{"formula": "SnMnMg", "sg": "No. 216", "xc": "r²SCAN", "B0 [GPa]": 50}
{"formula": "PbFe2TeO6", "sg": "Cmc21", "xc": "r²SCAN+U", "crystal density [g/cc]": 6.75, "formation energy with respect to competing phases [meV per atom]": 59}
{"formula": "TiPt₂O₆", "sg": "No. 10", "xc": "HSE", "average volume per atom [Å^3/atom]": 10.5}
{"formula": "AsTeF", "sg": "P-1", "xc": "r²SCAN+rVV10", "average volume per atom [Å^3/atom]": 23.1}
{"formula": "Ni₆Co₂YLaB₂", "sg": "No. 191", "case": "double counting: fixed, kelvin: 600", "xc": "PBEsol+DMFT at 600 K with a fixed double counting, paramagnetic", "PM-state E_gap (DMFT) [eV]": 0.0, "DMFT mass renormalization": 2.20, "γ_DMFT per f.u. [mJ/(mol K²)]": 59.6, "maximum persistent local magnetic moment along one axis in the paramagnetic state (DMFT) [μB]": 0.80, "highest DMFT-calculated instantaneous local moment along the quantization axis [μB]": 1.59}
{"formula": "Pd₃NiS", "sg": "No. 167", "case": "double counting: fixed, bands: pbesol, kelvin: 600", "xc": "PBEsol+DMFT at 600 K with a fixed double counting", "spectral weight on magnetic ions normalised to the total at the poorer edge of the DMFT energy gap, assigned 0 if there is no gap or a broad band sets it [%]": 0.00}
{"formula": "(112̄0) α-germanium telluride surface", "sg": "No. 160", "xc": "r²SCAN+rVV10", "E_surf [J/m^2]": 0.47}
{"formula": "V₂GaO₅", "sg": "No. 15", "xc": "HSE", "HSE06-calculated average altermagnetic (AM) splitting of opposite-spin bands [eV]": 0.084}
{"formula": "MnRhZrO5", "sg": "P21/c", "xc": "r²SCAN+U", "crystal density [g/cc]": 6.31, "formation energy with respect to competing phases [meV per atom]": 44}
{"formula": "IrCrO₅", "sg": "No. 5", "xc": "r²SCAN", "G [GPa]": 94, "modulus of elasticity in tension [GPa]": 239}
{"formula": "Sr2ReO4", "sg": "I4/mmm", "xc": "HSE", "computed bandgap [eV]": 2.18}
{"formula": "Sr₄S₃", "sg": "No. 220", "xc": "r²SCAN", "net magnetic moment μ [μ_B/atom]": 0.29}
{"formula": "(100) Mn₂LaSiC surface", "sg": "No. 63", "xc": "r²SCAN", "E_surf [J/m^2]": 1.68}
{"formula": "TaFeAcSrO₆", "sg": "No. 4", "xc": "r²SCAN+U", "crystal density [g/cc]": 8.07}
{"formula": "Y₂MnBBi", "sg": "No. 63", "xc": "r²SCAN+rVV10", "site magnetic moment (max.) [μB]": 1.75, "Js [T]": 0.00, "magnitude of the spin polarization at the Fermi level [%]": 0.00, "magnetic energy difference ΔE = E_other − EFM (lowest-energy other order) [meV per magnetic atom]": -29}
{"formula": "Be₂Co₃V", "sg": "No. 65", "xc": "r²SCAN", "B0 [GPa]": 201}
{"formula": "V₄Nb₂O₉", "sg": "No. 165", "xc": "r²SCAN", "formation energy with respect to competing phases [meV per atom]": 18}
{"formula": "In₂B₃", "sg": "No. 12", "xc": "r²SCAN", "formation energy from the elements [eV atom⁻¹]": 0.04}
{"formula": "BiCu", "sg": "No. 14", "xc": "LDA", "crystal density [g/cc]": 10.17, "formation energy with respect to competing phases [meV per atom]": 48, "electronic density of states at the Fermi level N(EF) [per eV per atom]": 0.26}
{"formula": "Cs₈O₅N₉SeF", "sg": "No. 1", "xc": "r²SCAN+rVV10", "crystal density [g/cc]": 4.04, "formation energy with respect to competing phases [meV per atom]": 36, "cohesive energy (E_coh) [eV atom⁻¹]": 3.77}
{"formula": "In₂Zn₃O₄", "sg": "No. 164", "xc": "r²SCAN", "average volume per atom [Å^3/atom]": 14.3}
{"formula": "Pt₃TiSb₅", "sg": "No. 194", "xc": "r²SCAN+rVV10", "formation energy from the elements [eV atom⁻¹]": -0.27}
{"formula": "(210) rock-salt magnesium telluride surface", "xc": "r²SCAN+rVV10", "E_surf [J/m^2]": 0.53}
{"formula": "PdTe₇O₁₅", "sg": "No. 1", "xc": "HSE06+D3", "computed bandgap [eV]": 3.08}